Rh4As4Se3S [Cm]
functional: HSE06
remark: doubtful: it includes the strain energy of another functional's geometry
energy of mixing from RhAsS and RhAsSe in the Pmn21 structure: 7.599 meV/atom